DFT-PBE run on TiPbO2S [P4mm], neutral sulfur monovacancy, 30-atom cell finished: calculated maximum bandgap in the neighbourhood of the Fermi energy = 0.697 eV, calculated electronic gap between occupied and empty levels = 0.000 eV
vdW-DF-cx run on Al2InSc2N5 [Cm] finished: calculated maximum bandgap in the neighbourhood of the Fermi energy = 1.613 eV, calculated electronic gap between occupied and empty levels = 1.613 eV
DFT-HSE06 run on Al6SbAs5 [P31m], neutral aluminum-on-arsenic antisite (site 1 of 2), 36-atom cell (remark: doubtful) finished: calculated maximum bandgap in the neighbourhood of the Fermi energy = 0.926 eV, M_tot per cell = 2 μB
DFT-PBEsol run on GeSi2N4 [Cc] finished: calculated maximum bandgap in the neighbourhood of the Fermi energy = 3.289 eV, calculated electronic gap between occupied and empty levels = 3.289 eV
PBE0@PBE run on barium metastannate [Cmmm], neutral oxygen monovacancy (site 2 of 2), under -1.2% of biaxial strain in the (110) plane, 30-atom cell finished: calculated maximum bandgap in the neighbourhood of the Fermi energy = 1.824 eV, calculated electronic gap between occupied and empty levels = 1.824 eV [measured: undoped BaSnO3 (perovskite, Pm-3m): band gap 3.0 eV (approximate)]
DFT-HSE06 run on AuRbSe [Cmcm], neutral rubidium-on-gold antisite, under +1.5% of biaxial strain in the (001) plane, 24-atom cell finished: calculated maximum bandgap in the neighbourhood of the Fermi energy = 2.601 eV, calculated electronic gap between occupied and empty levels = 2.601 eV
DFT-HSE06 run on ZnCd3S3Se [Ima2], neutral sulfur monovacancy (site 2 of 2), 32-atom cell finished: calculated maximum bandgap in the neighbourhood of the Fermi energy = 2.166 eV, calculated electronic gap between occupied and empty levels = 2.166 eV
optB88-vdW run on W4SeS7 [Cm], neutral sulfur monovacancy (site 5 of 7), 24-atom cell finished: calculated maximum bandgap in the neighbourhood of the Fermi energy = 0.510 eV, calculated electronic gap between occupied and empty levels = 0.510 eV
DFT-r2SCAN run on AlIn3N4 [P3m1] finished: calculated maximum bandgap in the neighbourhood of the Fermi energy = 0.495 eV, calculated electronic gap between occupied and empty levels = 0.495 eV
HSE06+D3(BJ) run on HgCd2SeTe2 [P3m1], neutral cadmium-on-mercury antisite, 24-atom cell finished: calculated maximum bandgap in the neighbourhood of the Fermi energy = 0.720 eV, calculated electronic gap between occupied and empty levels = 0.720 eV
DFT (LDA) run on Ge3Sb2Se3Te3 [Cm] finished: calculated maximum bandgap in the neighbourhood of the Fermi energy = 0.376 eV, calculated electronic gap between occupied and empty levels = 0.376 eV
DFT-PBE run on Al2Mg3N4 [C2/c], neutral aluminum-on-magnesium antisite (6-fold site), 36-atom cell finished: calculated maximum bandgap in the neighbourhood of the Fermi energy = 2.382 eV, calculated electronic gap between occupied and empty levels = 0.000 eV